First-principles data

formula & functional & remark & density of states within about 0.2 eV of the Fermi level [states/eV per atom] & mean Fermi velocity [10⁵ m/s] & spin polarisation near the Fermi level [%] & largest spin moment on one atom [μB] \\
\hline
CsCl-type zirconium cobalt & mTASK & not the ground state & 0.366 & 6.780 & 41.55 & 1.726 \\